Calculated properties

With r²SCAN + T-matrix and Boltzmann transport, we obtain for Bi on Ga's site in wurtzite GaN [P63mc] (charge +2, no free-carrier scattering, 1e20 defects/cm³, averaged over directions) (remark: this method missed its lab check on dopants that give free carriers; the defect's scattering is probably a little low) a lattice thermal conductivity at 200 K of 122 W/(m K), a lattice thermal conductivity at 400 K of 73.8 W/(m K) and a lattice thermal conductivity at 600 K of 55.7 W/(m K).
With r²SCAN on r²SCAN+rVV10 geometries, we obtain for the reaction Si-O + H2S → Si-SH + H-O of one molecule with one Si-O bond in OSG (SiCOH) with one methyl group per three Si atoms (modeled as Si30C10O55H30) (attack on Si bonded to 4 O, cleaving one typical 1.62 Å bond to O that bridges 2 Si at 137°) (remark: not checked against measurements; the glass is a bond-switching model) an energy of the molecule beside the bond before it reacts (relative to the free gas and the empty glass) of 0.20 eV.
With HSE06, we obtain for the H–Al complex (H_i–Al_Si) in beta-Si3N4 [P63/m, hexagonal] (total magnetization (μB): 0 for q = 0, 1 for q = -1, metastable minimum for q = -1) (remark: one charge is never the lowest (negative U); such energies were too low in their lab check) a vertical photoionization energy (electron release from charge -1) of 1.87 eV and a vertical emission energy if radiative (hole capture at charge -1) of 3.90 eV.
With HSE06 (relaxed in HSE06), we obtain for F on O's site in amorphous In-Ga oxide (In:Ga = 3:1) (at an O site originally bonded to Ga at 1.89 Å, Ga at 1.98 Å, In at 2.15 Å, In at 2.45 Å) (remark: a learned potential made the glass; not checked against measurements; one site in one model; includes a lasting rearrangement of the glass) a Fermi level, counted upwards from the conduction band minimum, at which the ion takes two electrons and parts into a neutral O vacancy and a distant ion (charge +1) of 1.09 eV.
With B2GP-PLYP-D3(BJ)//ωB97X-D3(BJ), we obtain for the gas-phase dissociative electron attachment e⁻ + TiPh(OMe)3 → TiPh(OMe)2⁻ + OCH3 (remark: not checked against measurements) a thermochemical threshold energy at 0 K of 4.05 eV.
Calculations on O-site Se (Se_O) in β-Ga2O3 [C2/m, monoclinic] (charge state +2, at the O site coordinated by 3 Ga at 1.84–1.94 Å) with r2SCAN (remark: such values missed their lab check, which had only other elements) yield an initial-state Ga 2p binding-energy shift from the perfect crystal (one atom 4.4 Å from the defect's centre) of 1.06 eV.
Calculations on an O atom (bonded to 2 In and 1 Ga at 1.84 to 2.18 Å) in amorphous ternary oxide containing indium and gallium in a mole ratio of 1 to 5 (defect-free quenched configuration #4) with r2SCAN (remark: such values missed their lab check; a learned potential made the glass) yield a quadrupole coupling C_Q of ¹⁷O of 5.71 MHz and a field-gradient asymmetry η of 0.28.
With r2SCAN, we obtain for a Zn atom (bonded to 5 O; 2.85 Å from the defect) at an O vacancy holding two H (charge +2; as one H on metal and a hydroxyl; the missing O was bonded to 3 In and 1 Zn; nearest metals In at 2.1 Å, In at 2.1 Å, Zn at 2.5 Å, In at 2.6 Å and Zn at 3.2 Å) in non-crystalline In–Ga–Zn oxide with [In]:[Ga]:[Zn] = 2:1:3 (remark: not checked against measurements; a learned potential made the glass; without the cell's charged background, about 0.2 eV higher per unit of positive charge; with the core hole its sign may differ) an initial-state Zn 1s binding-energy shift (relative to its element's mean in the defect-free film) of -0.16 eV and an initial-state Zn 1s binding-energy shift (relative to the same atom without the defect) of -0.01 eV.